trigonal Se (P3221), As substituting for Se, 1 in 27 by MACE-MPA-0+D3(BJ) (machine-learned potential) → substitution energy E_sub -0.1 eV